DFT results

DFT (r2SCAN) run on ScNi2 (Fd-3m) finished: shear modulus of elasticity = 67 GPa, Young's modulus = 177 GPa
hybrid DFT (HSE06) run on Ti2GeO6 (P-31m) finished: calculated electronic band gap = 2.80 eV
r2SCAN+rVV10 run on Mg3TeO6 (R-3), (11-20) face finished: IP = 5.77 eV
perturbation theory (r2SCAN) run on ZnIn2SnP4 (I-42m) finished: high-frequency dielectric constant used as input to AMSET = 10.0
DFT (r2SCAN) run on MnI2·2H2O (C2/m) (remark: the magnetic order is undecided) finished: magnetization M = 0.56 μB/atom
DFT (r2SCAN) run on NaCl-type NpN finished: enthalpy of formation = -1.55 eV atom⁻¹ [expt.: formation enthalpy -305 kJ/mol, or -1.58 eV/atom (298.15 K, assessed value, from vaporisation data near 2000 K, vapour pressure measurements)]
r2SCAN, from the optical spectrum run on Sc2Pt3Si2 (Pbam) finished: ħω_p (Drude) = 1.92 eV
DFT (r2SCAN) run on MnPdO4 (P2/m) finished: calculated Eg (direct) = 0.52 eV
rev-vdW-DF2 run on Cs3O (P6_3/mcm) finished: volume = 57.6 A^3/atom
hybrid DFT (HSE06) run on anti-K2NiF4-type K4OBr2 finished: maximum phonon frequency ω_max at Γ (HSE06, no NAC) = 285 cm⁻¹, absolute Raman efficiency of the dominant line above 50 cm⁻¹ at the HSE06 level = 36.5 10⁻⁹ per cm and steradian, sum of HSE06 scattering efficiencies of all Raman peaks above 50 cm⁻¹ excluding longitudinal optical phonons = 37.7 10⁻⁹ per cm and steradian, fraction of the total integrated Raman intensity in the strongest peak (HSE06) = 97 %, frequency of the highest-intensity Raman-active mode at the HSE06 level = 158 cm⁻¹
a calculation of effective masses (r2SCAN on HSE06's structure, without spin-orbit coupling) run on HfSnO4 (P2/c) finished: DOS effective mass of electrons mde = 0.50 m₀, DOS effective mass md* for holes = 4.50 m₀, ⟨mh*⟩ = 2.83 m₀, closest approach in energy of the next band to the lowest conduction band in the vicinity of the CBM = 1.12 eV, electron effective mass in the lightest direction = 0.40 m₀, electron effective mass in the heaviest direction = 0.90 m₀
DFT (r2SCAN) run on Mg4Au2In5 (P2/m) finished: B0 = 56 GPa
HSE06+D3 run on CsBrF6 (R-3) finished: calculated electronic band gap = 5.40 eV
r2SCAN+rVV10 run on Sc3Ag4Zn2 (Cccm), (101) surface finished: work function Φ = 3.84 eV
DFT (r2SCAN) run on cubic NiAs2, (111) face, no spin finished: surface energy = 1.13 J/m²
DFT (r2SCAN) run on Ag2CdGeTe4 (I-4) finished: c-axis κ_lat at room temperature from first-principles Boltzmann transport (r²SCAN) = 1.11 W/(m·K)